Computed values

According to r²SCAN, orthorhombic Co3Ir (space group #65) has an elastic constant C11 of 396 GPa, an elastic constant C12 of 186 GPa, an elastic constant C13 of 81.3 GPa, an elastic constant C22 of 287 GPa, an elastic constant C23 of 172 GPa and an elastic constant C33 of 364 GPa. According to r²SCAN, Ca2Ga2Sn2O9 (space group Pbcn) has an elastic constant C11 of 195 GPa, an elastic constant C12 of 82.8 GPa, an elastic constant C13 of 103 GPa, an elastic constant C22 of 254 GPa, an elastic constant C23 of 80.2 GPa and an elastic constant C33 of 170 GPa.